Computed values

orthorhombic MnAl$_6$ (biaxially strained by +2.25% in the (001) plane) was studied in rSCAN, where its calculated bandgap equals 0.00 eV. In the lab, unstrained MnAl6 (Cmcm) shows a band gap of 0 eV (metallic, no gap).
Within PBE, CdZn2O3 in Cmc21 (+1% biaxial strain in the (001) plane) is found to have a calculated bandgap of 0.24 eV.
trigonal Hf$_3$Ta$_2$Se$_8$Te$_2$ in P3m1 (external pressure of 2 GPa) was studied in r²SCAN+D3(BJ), where its calculated bandgap equals 0.00 eV.
A sheet of WMo2S6 was studied in PBE, where its calculated bandgap equals 1.70 eV.